Simulation summary

Task: estimate the TM result for Ni2Mn (space group P-3m1) (remark: not the ground state).
Answer: DOS near E_F (about ±0.2 eV) 1.294 states/eV per atom, mean carrier speed at the Fermi energy 2.476 10⁵ m/s, spin polarization around the Fermi energy -12.00 % and highest spin moment of any atom 3.167 μ_B